DFT results

GGA-PBEsol predicts that the (100) surface of TaIr5 (space group Cmmm) (3.9 Å film) has a surface formation energy of 3.4 J/m2.

r²SCAN predicts that Cu2AgPd3 (space group P-3m1, #164) has an average DOS within approximately ±0.2 eV of the Fermi level of 0.447 states/eV per atom.